Computed values

Formula, Method, Remark, Result
amorphous Sn29In28Zr25Ga18 oxide, r²SCAN+rVV10, a learned potential made the glass; this method failed its lab check; its conductivities tend to be low, 100 K thermal conductivity by the Allen-Feldman (AF) method 0.453 W/m-K; 150 K thermal conductivity by the Allen-Feldman (AF) method 0.618 W/m-K; 200 K thermal conductivity by the Allen-Feldman (AF) method 0.735 W/m-K; 250 K thermal conductivity by the Allen-Feldman (AF) method 0.817 W/m-K; 400 K thermal conductivity by the Allen-Feldman (AF) method 0.945 W/m-K; 500 K thermal conductivity by the Allen-Feldman (AF) method 0.984 W/m-K
amorphous Co52Fe18B17Ge13, r²SCAN, a learned potential made the glass, gravimetric density 8.097 g cm⁻³; mean coordination number (MCN) 11.85; average nearest-neighbor bond length 2.454 Å; formation energy 0.031 eV atom⁻¹
amorphous Fe73P18Hf9, r²SCAN, a learned potential made the glass; this method failed its lab check, vibrational thermal conductivity at room temperature 0.67 W/m-K
amorphous Se39S33Ge28, r²SCAN with HSE06's shift, a learned potential made the glass, refractive index at 1550 nm 2.223